Fm-3m Cu(111) on P63/mmc Pt2Si3(0001) was studied in r2SCAN+rVV10, where its W_sep equals 2.71 J m⁻², its minimum atom–atom distance between film and substrate equals 2.23 Å and its work function difference (film minus the substrate) equals 0.517 eV. Cu₂CdGeTe₄(103)/K₂Se₃(110) was studied in r2SCAN+rVV10, where its W_sep equals 0.354 J m⁻², its minimum atom–atom distance between film and substrate equals 2.45 Å and its interface dipole Δ equals 1.11 eV. Within r2SCAN+rVV10, Rb₂S(110)/TlCl(110) is found to have a W_sep of 0.703 J m⁻², a minimum atom–atom distance between film and substrate of 2.84 Å and an interface dipole Δ of -1.55 eV. P63/mmc Re(10-11) on Fm-3m Cu(110), fit 3 was studied in r2SCAN+rVV10, where its W_sep equals 3.95 J m⁻², its minimum atom–atom distance between film and substrate equals 2.40 Å and its work function difference (film minus the substrate) equals 0.602 eV. SrV₂O₆(100)/BaF₂(111) was studied in r2SCAN+rVV10, where its W_sep equals 0.234 J m⁻², its minimum atom–atom distance between film and substrate equals 2.34 Å and its interface dipole Δ equals 0.634 eV. CaAg(010)/SrMg(110) was studied in r2SCAN+rVV10, where its W_sep equals 0.961 J m⁻², its minimum atom–atom distance between film and substrate equals 3.15 Å and its work function difference (film minus the substrate) equals -0.150 eV. Within r2SCAN+rVV10, NbAs₂(001)/Au(110), coincidence cell 2 is found to have a W_sep of 2.35 J m⁻², a minimum atom–atom distance between film and substrate of 2.60 Å and a work function difference (film minus the substrate) of -1.05 eV. Pt(111)/Zr(0001) was studied in r2SCAN+rVV10, where its W_sep equals 5.83 J m⁻², its minimum atom–atom distance between film and substrate equals 2.53 Å and its work function difference (film minus the substrate) equals 1.45 eV. AuBr(001)/AlP(110) was studied in r2SCAN+rVV10, where its W_sep equals 0.179 J m⁻², its minimum atom–atom distance between film and substrate equals 3.32 Å and its interface dipole Δ equals -0.0613 eV. Pt(001) on KCl(001) (rock salt structure) was studied in r2SCAN+rVV10 (remark: this method failed a lab check: a work of adhesion's change between two substrates), where its W_sep equals 0.570 J m⁻², its work of adhesion W_ad (at most 2γ_metal) equals 0.569 J m⁻² and its contact angle (CA) equals 141 degrees. Within r2SCAN+rVV10, KZnF₃(100)/La₂O₂Te(102) is found to have a W_sep of 1.24 J m⁻², a minimum atom–atom distance between film and substrate of 1.98 Å and an interface dipole Δ of 0.917 eV. MgAg(100)/Cu(100), coincidence cell 4 was studied in r2SCAN+rVV10, where its W_sep equals 2.43 J m⁻², its minimum atom–atom distance between film and substrate equals 2.48 Å and its work function difference (film minus the substrate) equals -0.329 eV. SrZn₂As₂(0001)/WSe₂(0001) was studied in r2SCAN+rVV10, where its W_sep equals 0.359 J m⁻², its minimum atom–atom distance between film and substrate equals 2.98 Å and its interface dipole Δ equals 0.255 eV. Within r2SCAN+rVV10, RbHoO₂(0001)/InGaO₃(0001), coincidence cell 2 is found to have a W_sep of 0.559 J m⁻², a minimum atom–atom distance between film and substrate of 3.10 Å and an interface dipole Δ of -2.95 eV. Within r2SCAN+rVV10, P63/mmc Ti2GaN(0001) on Fm-3m Na2O(111) (remark: this method failed a lab check: work of separation) is found to have a W_sep of 0.506 J m⁻². Within r2SCAN+rVV10, P213 RuSi(100) on Fm-3m RbH(100) is found to have a W_sep of 1.30 J m⁻², a minimum atom–atom distance between film and substrate of 1.71 Å and an interface dipole Δ of 4.06 eV.